Relaxed structures from a DFT study of these cases:
- C on O's site with added H near the interface of amorphous HfO2 on amorphous InGaZnO4
- C on O's site near the interface of amorphous HfO2 on amorphous InGaZnO4

They can include metastable forms and reference structures, such as a clean host or a free molecule. Learned potentials proposed many of the starting structures, and made any amorphous part.

A periodic cell (CGa20Hf40In20O159Zn20, charge +4), relaxed in HSE06:
260
Lattice="11 0 0 0 11 0 0 0 26.3517" pbc="T T T"
O 7.704 1.11 0.021
O 5.943 8.405 0.086
In 1.747 9.397 0.163
O 5.022 0.078 0.344
Ga 0.826 4.487 0.612
O 3.383 8.162 0.661
In 9.354 2.216 0.758
O 10.266 5.889 0.878
Zn 5.191 1.976 0.959
O 0.041 8.374 1.153
O 4.225 5.029 1.57
Zn 6.862 7.509 1.604
O 7.274 9.931 1.599
O 7.193 5.49 1.676
In 4.785 9.528 1.685
O 1.649 5.65 1.762
In 9.351 9.613 1.852
In 1.91 1.149 1.998
O 0.975 2.999 1.954
O 2.112 10.146 2.093
O 6.646 2.569 2.202
Zn 7.234 0.71 2.275
O 3.735 2.041 2.339
Ga 8.954 5.628 2.257
Ga 0.419 6.919 2.324
In 3.408 6.789 2.401
O 8.66 7.61 2.383
O 9.288 0.751 2.514
O 9.359 3.729 2.453
Zn 2.944 3.886 2.479
Zn 5.771 4.433 2.528
O 5.327 7.694 2.808
O 1.714 7.775 3.288
Zn 7.899 3.119 3.518
O 10.355 5.976 3.597
In 0.194 3.94 3.743
Ga 1.281 9.535 3.693
C 5.031 10.474 3.654
O 10.314 9.404 3.812
O 5.822 0.445 3.857
O 1.155 0.536 4.046
Zn 4.522 2.037 4.176
O 5.113 3.847 4.261
O 2.169 4.088 4.272
In 10.045 0.518 4.544
O 7.63 6.14 4.548
O 3.696 6.724 4.644
In 9.113 7.66 4.578
O 4.388 9.966 4.616
In 5.812 7.432 4.839
O 10.459 2.611 5.155
O 7.681 3.401 5.324
O 7.396 8.756 5.313
In 3.746 4.813 5.441
O 8.134 0.556 5.522
O 1.878 9.308 5.474
O 3.816 1.323 5.895
Ga 2.912 7.835 5.901
Ga 7.27 5.057 5.991
In 1.792 0.537 6.093
O 5.633 5.802 6.32
O 10.813 10.702 6.424
Ga 7.674 2.025 6.482
O 9.939 7.459 6.499
Ga 7.54 10.096 6.502
Ga 4.474 10.358 6.536
O 4.602 8.403 6.572
Zn 0.42 8.689 6.838
Ga 10.629 3.04 6.931
O 1.886 7.18 7.245
Zn 4.295 2.568 7.343
O 3.317 4.251 7.349
O 0.114 4.707 7.438
O 6.027 10.734 7.398
O 8.329 4.951 7.534
O 0.888 1.832 7.615
O 6.305 2.494 7.639
Ga 9.834 6.034 7.621
O 3 10.603 7.613
O 9.115 2.217 7.72
Zn 5.316 7.037 7.819
Zn 1.883 5.409 8.012
O 8.548 10.057 8.049
In 10.225 0.31 8.33
O 7.036 7.087 8.728
O 0.621 9.374 8.783
Zn 5.888 0.936 9.017
In 7.742 3.469 9.02
Zn 1.882 2.111 9.171
Ga 2.418 9.862 9.171
O 3.859 2.581 9.329
O 4.46 6.194 9.331
O 10.2 6.645 9.382
In 7.932 8.717 9.414
Ga 4.188 4.372 9.79
O 3.68 8.738 9.898
O 2.291 5.296 10.075
Ga 0.018 8.225 10.104
O 2.12 0.304 10.229
O 7.205 1.755 10.192
O 6.126 4.346 10.218
O 10.06 0.769 10.31
Ga 3.13 7.018 10.53
O 4.969 0.337 10.616
In 6.301 6.493 10.626
O 8.993 3.889 10.654
Ga 9.623 5.613 10.832
O 9.454 8.922 10.787
O 6.494 8.753 10.926
O 1.451 2.592 10.966
O 1.479 7.827 11.128
Ga 4.865 9.597 11.1
In 3.484 1.59 11.349
In 8.335 0.541 11.38
Zn 0.616 0.522 11.479
Ga 1.705 4.276 11.586
O 8.19 6.424 11.622
O 3.736 3.89 11.718
Zn 6.797 3.249 11.771
O 0.006 5.074 11.924
O 4.518 6.692 11.881
In 9.833 3.16 12.51
O 0.399 9.924 12.615
In 8.772 8.424 12.745
O 4.351 9.428 12.82
O 7.976 2.091 12.861
Ga 4.451 5.149 12.87
Ga 1.137 8.294 13.025
O 10.97 1.587 13.147
O 8.159 10.457 13.082
O 6.176 4.487 13.178
O 2.962 1.024 13.263
O 10.504 7.406 13.397
O 1.53 3.946 13.484
O 2.049 6.684 13.529
Zn 5.612 8.27 13.585
Zn 7.757 5.745 13.664
O 7.295 7.598 13.839
O 9.436 4.576 13.976
Hf 0.311 5.618 14.13
Zn 10.573 10.789 14.054
Zn 3.337 10.284 14.219
Hf 1.675 2.131 14.363
Hf 7.658 0.93 14.723
O 4.194 5.417 14.668
O 1.907 8.855 14.798
O 5.874 2.255 15.117
Hf 2.996 7.069 15.333
O 4.727 8.1 15.32
Hf 5.653 4.217 15.396
O 9.281 10.988 15.436
O 0.938 0.33 15.558
O 7.317 5.208 15.613
O 8.697 2.403 15.733
O 3.111 2.646 15.755
O 0.402 2.87 15.786
O 6.381 10.811 15.779
O 1.68 5.523 15.892
O 10.245 6.009 15.86
O 3.808 10.598 16.077
Hf 9.109 4.359 16.19
Hf 4.652 1.303 16.5
Hf 10.308 1.319 16.68
Hf 5.695 9.135 16.775
Hf 1.16 9.63 16.758
O 7.367 8.078 16.998
O 2.274 7.795 17.151
O 10.685 8.21 17.165
Hf 1.823 3.424 17.329
O 5.381 4.365 17.343
Hf 0.534 6.363 17.454
O 10.806 4.269 17.619
O 10.455 10.592 17.838
O 4.945 7.433 17.92
O 8.238 4.711 17.964
O 5.852 1.51 18.061
O 3.444 2.342 18.221
Hf 6.643 6.189 18.166
Hf 8.933 8.768 18.154
O 1.018 1.85 18.262
O 9.321 2 18.316
O 2.252 10.222 18.264
O 2.026 5.155 18.561
O 5.058 9.927 18.592
O 7.907 10.425 18.622
Hf 3.463 8.499 19.009
Hf 5.161 3.268 19.128
O 8.031 7.224 19.236
Hf 9.728 3.84 19.309
O 10.521 6.096 19.322
Hf 9.551 0.448 19.631
Hf 2.47 0.857 19.553
O 5.78 5.35 19.749
O 1.593 7.779 19.713
Hf 6.231 0.267 19.761
O 9.902 8.872 20.012
O 6.763 2.581 20.163
O 4.467 1.311 20.322
Hf 1.306 5.759 20.378
O 0.424 0.192 20.549
O 8.576 4.849 20.591
O 2.871 9.961 20.591
O 9.626 2.227 20.749
O 4.056 3.891 20.727
O 0.367 4.01 20.684
O 4.182 7.648 20.694
Hf 9.194 6.78 20.91
O 8.007 0.228 20.951
Hf 0.721 9.14 21.03
O 2.16 2.009 21.248
Hf 4.585 5.755 21.545
O 5.884 9.967 21.461
Hf 7.392 3.641 21.721
Hf 0.296 2.235 21.84
O 0.099 7.025 21.772
O 7.82 7.888 21.911
O 2.47 5.952 22.008
Hf 4.002 2.351 22.197
Hf 4.064 9.303 22.199
O 6.38 5.289 22.38
Hf 7.79 9.869 22.423
O 1.986 8.692 22.613
O 9.953 9.604 22.617
O 3.897 0.286 22.777
O 6.021 2.477 22.822
O 8.85 5.747 22.912
O 4.044 4.309 23.133
O 4.994 7.444 23.135
O 8.566 2.977 23.213
Hf 1.459 6.965 23.448
O 0.49 0.876 23.481
O 0.282 3.437 23.495
Hf 7.155 6.84 23.53
O 8.403 0.201 24.013
O 7.089 8.849 24.124
O 3.11 2.205 24.19
Hf 9.636 4.445 24.26
Hf 10.276 10.504 24.384
O 6 0.341 24.464
Hf 7.151 2.049 24.517
O 3.778 9.386 24.505
O 10.967 6.122 24.611
Hf 4.003 0.388 24.795
O 2.89 6.369 24.822
O 0.497 8.738 24.924
Hf 1.109 2.134 25.02
Hf 3.961 4.305 25.038
O 5.542 5.806 25.182
Hf 4.465 7.594 25.18
O 8.295 6.524 25.296
O 5.408 2.937 25.617
O 8.168 3.645 25.565
Hf 10.021 7.424 25.849
Hf 7.077 10.137 25.78
O 10.659 3.475 25.948
O 2.199 3.768 25.929
O 2.25 0.501 26.047
O 10.684 0.889 25.988
O 9.1 9.369 25.958
Zn 7.018 5.048 26.161

A periodic cell (CGa20Hf40In20O159Zn20, charge +4), relaxed in HSE06:
260
Lattice="11 0 0 0 11 0 0 0 26.3517" pbc="T T T"
O 6.009 8.374 0.048
O 7.78 1.077 0.051
In 1.925 9.319 0.1
O 5.083 0.034 0.498
Ga 0.942 4.446 0.623
In 9.473 2.205 0.73
O 3.448 7.965 0.74
O 10.349 5.875 0.859
Zn 5.23 1.989 0.995
O 0.189 8.382 1.134
O 4.325 4.954 1.644
Zn 6.93 7.508 1.586
O 7.249 5.437 1.671
O 1.728 5.653 1.722
O 7.328 9.86 1.656
In 4.727 9.493 1.784
In 9.454 9.578 1.845
In 2.058 1.093 1.949
O 1.095 2.987 1.977
Zn 7.378 0.68 2.077
O 2.525 10.053 2.094
Ga 9.026 5.584 2.208
Ga 0.509 6.908 2.295
O 8.757 7.568 2.295
O 9.427 0.717 2.431
O 3.832 2.017 2.378
O 6.621 2.373 2.411
O 9.428 3.684 2.417
In 3.469 6.683 2.471
Zn 3.053 3.817 2.575
Zn 5.879 4.421 2.623
O 5.372 7.738 2.768
O 1.77 7.718 3.356
Zn 8.034 2.995 3.515
O 10.42 5.944 3.551
Ga 1.458 9.519 3.643
In 0.292 3.944 3.736
O 10.448 9.367 3.772
O 1.258 0.477 3.888
O 5.098 10.053 4.027
Zn 4.758 1.936 4.185
O 5.201 3.811 4.309
O 2.225 4.337 4.266
In 10.214 0.52 4.456
O 7.696 6.125 4.479
In 9.256 7.594 4.513
C 5.345 0.07 4.672
O 3.841 6.7 4.676
In 5.918 7.432 4.787
O 10.638 2.583 5.14
O 7.55 8.711 5.12
O 8.246 0.67 5.297
O 7.859 3.412 5.301
O 2.199 9.434 5.371
In 3.828 4.728 5.516
O 3.483 1.907 5.814
Ga 7.362 5.04 5.923
Ga 3.007 7.854 5.851
O 5.781 10.864 5.96
In 1.954 0.558 6.062
Ga 7.66 10.148 6.144
O 5.729 5.758 6.279
O 10.968 10.681 6.339
Ga 7.737 2.026 6.449
O 10.017 7.457 6.455
O 4.719 8.33 6.599
Zn 0.48 8.722 6.802
Ga 10.713 3.042 6.927
O 1.908 7.283 7.172
Zn 4.336 2.553 7.362
O 0.152 4.741 7.396
Ga 4.733 9.994 7.361
O 8.335 5.002 7.526
O 6.339 2.444 7.578
O 3.479 4.435 7.571
Ga 9.846 6.068 7.62
O 0.898 1.798 7.661
O 9.159 2.241 7.67
O 3.078 10.652 7.71
Zn 5.452 6.885 7.803
O 8.471 10.183 7.768
Zn 1.856 5.532 8.023
In 10.224 0.315 8.239
O 5.859 10.376 8.698
O 7.08 7.229 8.761
O 0.568 9.45 8.759
In 7.71 3.511 8.971
Zn 1.896 2.1 9.215
O 4.445 6.374 9.342
In 7.525 9.121 9.286
Ga 2.326 9.928 9.261
Zn 5.592 1.178 9.416
O 3.924 2.548 9.351
O 10.253 6.641 9.362
Ga 4.138 4.487 9.541
O 3.634 8.866 9.981
O 6.038 4.431 10.122
O 2.322 5.346 10.078
Ga 10.857 8.313 10.062
O 10.012 0.776 10.229
O 7.165 1.902 10.232
O 2.102 0.367 10.32
O 8.953 3.94 10.615
In 6.286 6.589 10.621
Ga 3.107 7.109 10.575
O 9.23 8.992 10.598
Ga 9.586 5.663 10.799
O 1.389 2.671 10.967
O 1.376 7.909 11.055
O 6.418 8.796 11.076
O 4.978 0.554 11.192
Ga 4.814 9.736 11.202
In 8.318 0.636 11.356
Zn 0.524 0.54 11.484
In 3.351 1.74 11.552
Ga 1.667 4.347 11.622
O 8.149 6.422 11.636
Zn 6.723 3.312 11.726
O 3.608 3.905 11.839
O 10.953 5.122 11.908
O 4.495 6.714 11.909
In 9.762 3.223 12.489
In 8.597 8.433 12.57
O 0.215 9.908 12.551
O 7.878 2.132 12.865
Ga 4.434 5.161 12.872
O 4.168 9.342 12.856
Ga 1.017 8.299 12.962
O 8.084 10.492 13.01
O 10.763 1.557 13.114
O 6.161 4.509 13.185
O 2.686 1.01 13.345
O 10.373 7.426 13.339
O 1.976 6.672 13.43
O 1.298 3.912 13.538
Zn 5.505 8.228 13.562
Zn 7.737 5.795 13.747
O 7.223 7.635 13.844
O 9.372 4.579 14.004
Zn 10.261 10.722 13.957
Hf 0.214 5.679 14.116
Zn 3.209 10.291 14.183
Hf 1.418 2.103 14.43
Hf 7.404 0.937 14.639
O 4.187 5.433 14.686
O 1.798 8.816 14.739
O 5.642 2.236 15.08
Hf 2.952 7.089 15.25
Hf 5.646 4.213 15.394
O 4.69 8.136 15.363
O 8.953 10.878 15.394
O 0.645 0.296 15.489
O 8.429 2.343 15.7
O 7.32 5.182 15.69
O 6.061 10.788 15.704
O 2.852 2.579 15.823
O 1.62 5.617 15.819
O 0.087 2.796 15.882
O 10.185 5.979 15.902
O 3.312 10.691 16.072
Hf 9.157 4.252 16.205
Hf 4.485 1.221 16.496
Hf 10.001 1.154 16.565
Hf 1.26 9.693 16.693
Hf 5.825 9.005 16.78
O 7.485 7.978 16.959
O 2.365 7.808 17.124
O 10.773 8.219 17.143
O 5.369 4.306 17.342
Hf 1.731 3.322 17.44
Hf 0.567 6.368 17.431
O 10.844 4.296 17.659
O 10.439 10.568 17.805
O 5.065 7.375 17.933
O 5.821 1.45 18.01
O 8.281 4.61 17.989
Hf 6.733 6.09 18.143
Hf 9.016 8.713 18.143
O 3.44 2.251 18.228
O 9.305 1.97 18.283
O 2.215 10.186 18.336
O 2.068 5.113 18.545
O 5.059 9.894 18.497
O 7.925 10.356 18.547
O 1.003 1.891 18.559
Hf 3.507 8.45 18.954
Hf 5.189 3.183 19.089
O 8.086 7.162 19.226
Hf 9.775 3.775 19.319
O 10.56 6.088 19.339
Hf 9.646 0.408 19.605
Hf 2.501 0.802 19.599
Hf 6.29 0.229 19.695
O 5.862 5.235 19.748
O 1.657 7.725 19.694
O 9.958 8.853 20.002
O 6.791 2.504 20.149
O 4.509 1.227 20.342
Hf 1.341 5.72 20.356
O 0.483 0.12 20.587
O 8.637 4.786 20.621
O 2.946 9.88 20.578
O 9.7 2.16 20.725
O 4.104 3.803 20.715
O 0.412 3.982 20.711
O 4.257 7.567 20.657
O 8.075 0.174 20.878
Hf 9.236 6.738 20.914
Hf 0.797 9.077 21.016
O 2.224 1.934 21.323
O 5.952 9.932 21.394
Hf 4.615 5.655 21.483
Hf 7.37 3.629 21.695
Hf 0.348 2.197 21.838
O 0.156 7.013 21.767
O 7.843 7.864 21.885
O 2.525 5.902 21.983
Hf 4.159 9.233 22.112
Hf 4.064 2.253 22.21
O 6.389 5.301 22.392
Hf 7.882 9.847 22.379
O 2.08 8.645 22.613
O 9.987 9.581 22.611
O 6.075 2.399 22.838
O 3.98 0.146 22.868
O 8.889 5.769 22.918
O 4.096 4.228 23.106
O 8.576 3.007 23.179
O 5.025 7.576 23.228
Hf 1.523 6.924 23.428
O 0.561 0.837 23.48
O 0.308 3.402 23.489
Hf 7.206 6.855 23.542
O 8.453 0.226 23.981
O 7.243 8.856 24.116
O 3.175 2.131 24.196
Hf 9.681 4.438 24.247
Hf 10.329 10.482 24.377
Hf 7.226 1.997 24.512
O 6.029 0.288 24.568
O 0.011 6.109 24.586
O 2.94 6.282 24.794
Hf 4.042 0.344 24.875
O 0.534 8.722 24.91
O 3.578 9.376 24.878
Hf 1.16 2.118 25.009
Hf 4.025 4.258 25.013
O 5.576 5.765 25.189
O 8.347 6.5 25.306
Hf 4.471 7.54 25.251
O 5.475 2.894 25.641
O 8.236 3.597 25.564
Hf 10.092 7.406 25.848
Hf 7.134 10.067 25.809
O 10.721 0.891 25.934
O 10.745 3.486 25.943
O 2.283 3.722 25.913
O 9.164 9.362 25.983
O 2.278 0.558 26.151
Zn 7.066 5.008 26.15

A periodic cell (Ga20Hf40In20O160Zn20), relaxed in r2SCAN:
260
Lattice="11 0 0 0 11 0 0 0 26.3517" pbc="T T T"
O 7.79 1.07 0.028
In 1.893 9.401 0.195
O 3.308 7.958 0.536
O 5.041 0.008 0.617
Ga 0.856 4.529 0.643
In 9.395 2.323 0.791
O 10.343 5.952 0.922
Zn 5.257 1.991 1.008
O 0.141 8.459 1.138
O 4.307 5.138 1.597
O 7.398 9.843 1.564
O 7.207 5.663 1.655
Zn 6.887 7.725 1.669
O 1.727 5.639 1.823
In 9.469 9.645 1.874
In 1.924 1.182 2.005
O 0.987 3.04 1.979
Zn 7.399 0.783 2.058
O 6.773 2.727 2.05
O 2.483 10.179 2.176
O 3.763 2.1 2.331
Ga 0.471 6.948 2.304
O 9.432 0.793 2.434
In 3.475 6.926 2.382
O 8.761 7.653 2.416
O 9.382 3.783 2.497
Zn 3.007 4.008 2.482
Zn 5.87 4.532 2.524
Ga 8.9 5.667 2.493
In 4.735 10.135 2.535
O 5.286 8.046 2.764
O 1.757 7.867 3.228
Zn 7.887 3.131 3.549
O 6.378 0.19 3.584
O 10.525 6.021 3.634
In 0.298 4.01 3.808
O 10.391 9.454 3.833
Ga 1.393 9.588 3.767
O 1.197 0.54 3.993
Zn 4.299 2.241 4.207
O 5.194 3.986 4.258
O 2.328 4.059 4.338
O 7.976 5.875 4.306
In 10.068 0.576 4.535
O 5.905 1.192 4.532
In 9.182 7.661 4.57
O 4.32 9.822 4.602
O 3.618 6.858 4.712
In 5.538 7.925 4.872
O 10.547 2.621 5.134
O 7.439 8.632 5.322
O 7.699 3.296 5.377
In 3.891 4.961 5.505
O 8.277 0.495 5.597
O 1.793 9.337 5.587
Ga 7.293 5.052 5.798
O 3.647 1.448 5.873
Ga 6.984 1.728 6.056
Ga 2.853 7.912 6.082
In 1.736 0.618 6.174
O 5.778 6.045 6.153
Ga 4.459 10.46 6.347
O 9.979 7.49 6.463
Ga 7.703 9.99 6.495
O 10.821 10.816 6.455
O 4.527 8.496 6.761
Ga 10.489 3.046 6.93
Zn 0.291 8.832 6.919
O 6.117 10.828 7.16
O 0.038 4.752 7.288
O 1.8 7.225 7.374
Zn 4.064 2.465 7.462
O 6.076 2.46 7.515
O 3.432 4.4 7.458
O 8.214 5.08 7.452
O 0.866 1.959 7.649
Ga 9.76 6.088 7.591
O 3.098 10.755 7.654
O 9.075 2.251 7.791
Zn 5.529 7.171 7.792
O 8.789 9.797 7.931
Zn 1.731 5.425 8.003
In 10.068 0.421 8.364
In 7.638 3.48 8.794
O 7.098 7.396 8.847
O 0.632 9.48 8.835
Zn 5.97 0.802 8.969
O 4.415 6.411 9.201
Ga 2.42 10.022 9.191
Zn 1.612 2.238 9.336
O 10.267 6.575 9.328
O 3.618 2.669 9.383
Ga 4.114 4.53 9.373
In 7.678 9.201 9.637
O 5.964 4.452 10.009
O 2.32 5.272 10.012
Ga 10.968 8.216 10.042
O 3.602 8.847 9.967
O 7.01 1.975 10.125
O 2.074 0.463 10.299
O 9.955 0.81 10.403
Ga 3.087 7.058 10.463
O 4.991 0.317 10.639
O 8.845 3.947 10.579
In 6.256 6.515 10.584
Ga 9.569 5.641 10.789
O 9.425 8.762 10.828
O 0.856 2.785 10.981
O 1.422 7.776 11.092
In 8.03 0.446 11.215
Ga 4.8 9.59 11.194
O 6.326 8.547 11.331
In 3.569 1.646 11.354
Zn 0.518 0.439 11.499
Zn 6.814 3.302 11.61
Ga 1.642 4.321 11.582
O 8.126 6.341 11.677
O 4.399 6.597 11.845
O 3.497 3.757 11.878
O 10.983 5.223 11.895
In 9.889 3.016 12.22
In 8.628 8.305 12.726
O 0.493 9.908 12.676
O 7.891 1.991 12.772
Ga 4.382 5.05 12.812
O 4.222 9.381 12.895
Ga 1.091 8.213 12.978
O 6.126 4.399 13.091
O 8.202 10.403 13.103
O 2.852 1.04 13.226
O 10.829 1.464 13.226
O 1.328 3.868 13.513
O 2.015 6.603 13.484
O 10.442 7.414 13.465
Zn 5.553 8.142 13.49
Zn 7.765 5.619 13.615
O 9.442 4.412 13.904
Zn 10.247 10.637 13.889
O 7.226 7.465 13.953
Hf 0.218 5.583 14.076
Zn 3.169 10.29 14.168
Hf 1.512 2.055 14.342
Hf 7.535 0.856 14.608
O 4.204 5.358 14.644
O 1.88 8.751 14.799
O 5.74 2.168 15.052
Hf 5.663 4.141 15.334
Hf 2.988 7 15.279
O 4.726 8.044 15.33
O 9.091 10.811 15.446
O 0.813 0.262 15.545
O 7.367 5.047 15.566
O 8.555 2.262 15.672
O 6.18 10.741 15.703
O 2.965 2.536 15.777
O 0.223 2.776 15.853
O 1.665 5.489 15.861
O 10.202 5.916 15.86
Hf 9.178 4.184 16.129
O 3.473 10.603 16.067
Hf 4.558 1.195 16.466
Hf 10.152 1.125 16.559
Hf 5.802 8.986 16.732
Hf 1.294 9.62 16.699
O 7.476 7.975 16.947
O 10.774 8.176 17.119
O 2.376 7.735 17.159
O 5.405 4.288 17.302
Hf 1.778 3.314 17.36
Hf 0.563 6.314 17.402
O 10.858 4.252 17.64
O 10.484 10.527 17.831
O 8.288 4.598 17.925
O 5.057 7.353 17.939
O 5.851 1.435 18.006
Hf 6.731 6.083 18.134
Hf 9.023 8.707 18.123
O 3.466 2.254 18.213
O 9.342 1.947 18.258
O 2.268 10.167 18.33
O 1.031 1.849 18.465
O 2.081 5.085 18.546
O 5.1 9.87 18.515
O 7.95 10.35 18.555
Hf 3.535 8.444 18.992
Hf 5.196 3.19 19.076
O 8.094 7.152 19.204
Hf 9.767 3.768 19.278
O 10.57 6.081 19.307
Hf 9.645 0.404 19.588
Hf 2.509 0.803 19.585
Hf 6.283 0.214 19.699
O 5.859 5.262 19.726
O 1.67 7.738 19.724
O 9.959 8.827 20
O 6.809 2.511 20.122
O 4.517 1.241 20.327
Hf 1.358 5.715 20.338
O 0.482 0.124 20.572
O 8.619 4.784 20.569
O 2.958 9.906 20.626
O 9.685 2.168 20.721
O 4.114 3.823 20.699
O 0.397 3.99 20.699
O 4.268 7.583 20.68
O 8.073 0.183 20.869
Hf 9.25 6.725 20.898
Hf 0.795 9.084 21.035
O 2.208 1.962 21.294
O 5.941 9.945 21.437
Hf 4.638 5.691 21.509
Hf 7.415 3.591 21.693
Hf 0.336 2.221 21.847
O 0.155 6.996 21.762
O 7.85 7.853 21.851
O 2.531 5.89 21.967
Hf 4.056 2.285 22.206
Hf 4.147 9.271 22.236
O 6.43 5.254 22.365
Hf 7.9 9.841 22.364
O 2.074 8.637 22.624
O 10.024 9.577 22.607
O 6.085 2.38 22.814
O 3.978 0.247 22.856
O 8.905 5.753 22.862
O 4.11 4.231 23.099
O 8.605 2.988 23.196
O 5.066 7.453 23.158
Hf 1.532 6.903 23.434
O 0.544 0.866 23.479
O 0.304 3.442 23.494
Hf 7.186 6.854 23.517
O 8.457 0.241 23.929
O 7.232 8.863 24.056
O 3.113 2.17 24.189
Hf 9.636 4.479 24.258
Hf 10.315 10.499 24.392
Hf 7.213 1.993 24.533
O 6.027 0.282 24.614
O 0.022 6.114 24.601
O 3.818 9.383 24.59
O 2.956 6.237 24.723
Hf 4.054 0.39 24.892
O 0.564 8.748 24.922
Hf 1.122 2.16 25.02
Hf 3.998 4.263 25.014
O 5.566 5.711 25.165
O 8.394 6.472 25.234
Hf 4.489 7.553 25.268
O 5.38 2.794 25.583
O 8.158 3.645 25.555
Hf 7.102 10.009 25.826
O 10.684 3.541 25.946
Hf 10.103 7.431 25.852
O 9.156 9.352 25.907
O 10.696 0.936 25.952
O 2.234 3.76 25.96
O 2.271 0.532 26.118
Zn 7.092 5.13 26.194
O 6.1 8.244 26.276
